Computed values

With optPBE-vdW, we obtain for monoclinic B5N2Sb3 (space group Cm, No. 8) a density of states within about 0.2 eV of the Fermi level of 0.099 states/eV per atom.
Calculations on La2CuAu3Pb4 (space group P-4m2) with SCAN+rVV10 (remark: doubtful) yield a density of states within about 0.2 eV of the Fermi level of 0.350 states/eV per atom.
With r2SCAN, we obtain for Mg2Y3 (space group P4/mmm) (at 1.5 GPa) a density of states within about 0.2 eV of the Fermi level of 1.210 states/eV per atom.
Calculations on tetragonal LiY2Cu2 (space group P4/mbm, No. 127) with r2SCAN+D3(BJ) (remark: doubtful) yield a density of states within about 0.2 eV of the Fermi level of 0.793 states/eV per atom.
Calculations on tetragonal CaTiRhP2 (space group I-4m2, No. 119) with PBEsol yield a density of states within about 0.2 eV of the Fermi level of 0.857 states/eV per atom.
With r2SCAN, we obtain for a two-dimensional structure of GeGa2Se4 a density of states within about 0.2 eV of the Fermi level of 0.200 states/eV per atom.
Calculations on tetragonal Hg8Ge (space group I4/mmm, No. 139) with PBEsol yield a density of states within about 0.2 eV of the Fermi level of 0.397 states/eV per atom.
With r2SCAN, we obtain for tetragonal ZrTi2N3 (space group I4/mmm, No. 139) (-1.5% uniaxial strain along [110]) a density of states within about 0.2 eV of the Fermi level of 0.375 states/eV per atom, an energy relative to the unstrained cell of 3.862 meV/atom and a uniaxial stress, positive in tension of -8.133 GPa.
Calculations on tetragonal Tl2PBi (space group I-42d, No. 122) with PBEsol yield a density of states within about 0.2 eV of the Fermi level of 0.141 states/eV per atom.
Calculations on CrPd2Ag (space group P4/mmm) (at 4 GPa) with HSE06 yield a density of states within about 0.2 eV of the Fermi level of 0.433 states/eV per atom, a spin polarisation near the Fermi level of 51.20 % and a largest spin moment on one atom of 3.776 μB.
With r2SCAN, we obtain for hexagonal Cr2MoVN4 (space group P-6m2, No. 187) (-1.5% biaxial strain in the (0001) plane) a density of states within about 0.2 eV of the Fermi level of 0.451 states/eV per atom, an energy relative to the unstrained cell of 9.021 meV/atom and a mean in-plane stress, positive in tension of -11.53 GPa.
With r2SCAN, we obtain for hexagonal LaZnGe (space group P63/mmc, No. 194) a density of states within about 0.2 eV of the Fermi level of 0.610 states/eV per atom, a shear modulus (Hill average) of 58.53 GPa, a Young's modulus (Hill average) of 140.2 GPa, an elastic constant C11 of 172.4 GPa, an elastic constant C12 of 42.09 GPa and an elastic constant C13 of 38.51 GPa.
Calculations on rhombohedral Cu2MoCl6 (space group R-3, No. 148) (+1.5% biaxial strain in the (0001) plane) with TM yield a density of states within about 0.2 eV of the Fermi level of 0.502 states/eV per atom, a spin polarisation near the Fermi level of 99.86 % and a largest spin moment on one atom of 1.901 μB.
With HSEsol, we obtain for trigonal Ge3SSe2Te3 (space group P3m1, No. 156) a density of states within about 0.2 eV of the Fermi level of 0.463 states/eV per atom.
With r2SCAN, we obtain for rhombohedral Zr3O (space group R-3c, No. 167) (+2.25% uniaxial strain along [11-20]) a density of states within about 0.2 eV of the Fermi level of 0.400 states/eV per atom, an energy relative to the unstrained cell of 4.100 meV/atom and a uniaxial stress, positive in tension of 3.250 GPa.
Calculations on monoclinic ordered Ni2In0.5Ga2.5 (space group Cm, No. 8) with PBEsol yield a density of states within about 0.2 eV of the Fermi level of 0.285 states/eV per atom.
Calculations on monoclinic Pt3Cu7 (space group Cm, No. 8) with r2SCAN yield a density of states within about 0.2 eV of the Fermi level of 0.401 states/eV per atom.
Calculations on rhombohedral ordered ScTe0.5S0.5 (space group R3m, No. 160) (+2% biaxial strain in the (10-10) plane) with mTASK (remark: doubtful: the k-mesh, or the interpolation on it, may be too coarse) yield a density of states within about 0.2 eV of the Fermi level of 0.197 states/eV per atom and a mean Fermi velocity of 2.843 10⁵ m/s.
With vdW-DF, we obtain for tetragonal SrPdCuAsSb (space group P4/nmm, No. 129) (remark: doubtful) a density of states within about 0.2 eV of the Fermi level of 0.396 states/eV per atom.
Calculations on hexagonal Y3FeMg5 (space group P-62m, No. 189) (on the lattice of Y3FeIn5) with PBEsol yield a density of states within about 0.2 eV of the Fermi level of 1.245 states/eV per atom, a spin polarisation near the Fermi level of -16.02 %, a largest spin moment on one atom of 2.110 μB, a magnetocrystalline anisotropy (positive for an easy axis) of 0.044 meV/atom, a magnetocrystalline anisotropy per volume (positive for an easy axis) of 0.310 MJ/m³ and an orbital moment of the most magnetic element of 0.130 μB.
Calculations on tetragonal Pt2Ni2CoRu3 (space group I4mm, No. 107) with MS0 yield a density of states within about 0.2 eV of the Fermi level of 1.143 states/eV per atom, a spin polarisation near the Fermi level of -23.38 % and a largest spin moment on one atom of 1.672 μB.
Calculations on monoclinic Sr2Ca3Ni2 (space group C2/m, No. 12) (on the lattice of Sr2Ca3Pt2) with HSE06 yield a density of states within about 0.2 eV of the Fermi level of 0.372 states/eV per atom.
Calculations on BaPtHgGa2 (space group I-4m2) with AM05 yield a density of states within about 0.2 eV of the Fermi level of 0.609 states/eV per atom.
Calculations on rhombohedral Nb2GeSe2 (space group R-3m, No. 166) with rev-vdW-DF2 yield a density of states within about 0.2 eV of the Fermi level of 0.572 states/eV per atom.
Calculations on rhombohedral CaTcF6 (space group R-3, No. 148) (-3% biaxial strain in the (0001) plane, other dimensions held) with PBEsol (remark: doubtful: the average over energy may be far from the value at the Fermi level itself, and can even change the other way) yield a density of states within about 0.2 eV of the Fermi level of 1.945 states/eV per atom.
With PBEsol, we obtain for monoclinic CoCu2Al4 (space group C2/m, No. 12) (+1% biaxial strain in the (001) plane) a density of states within about 0.2 eV of the Fermi level of 0.515 states/eV per atom, an energy relative to the unstrained cell of 1.545 meV/atom and a mean in-plane stress, positive in tension of 1.671 GPa.
Calculations on hexagonal Ti2SnN (space group P63/mmc, No. 194) with r2SCAN yield a density of states within about 0.2 eV of the Fermi level of 0.740 states/eV per atom.
With r2SCAN, we obtain for tetragonal ordered LaNi2Ga0.5Al1.5 (space group P-4m2, No. 115) a density of states within about 0.2 eV of the Fermi level of 0.778 states/eV per atom.
With r2SCAN+rVV10, we obtain for trigonal Ti3S2Se2Te2 (space group P3m1, No. 156) a density of states within about 0.2 eV of the Fermi level of 0.552 states/eV per atom.
With revTPSS, we obtain for SiSn (space group I-4m2) a density of states within about 0.2 eV of the Fermi level of 0.408 states/eV per atom and a mean Fermi velocity of 12.32 10⁵ m/s.
With optB88-vdW, we obtain for hexagonal Hf4AlC2Se (space group P-6m2, No. 187) (-0.75% biaxial strain in the (0001) plane) a density of states within about 0.2 eV of the Fermi level of 0.202 states/eV per atom.
With LDA, we obtain for rhombohedral MoSe2 (space group R-3m, No. 166) a density of states within about 0.2 eV of the Fermi level of 0.303 states/eV per atom.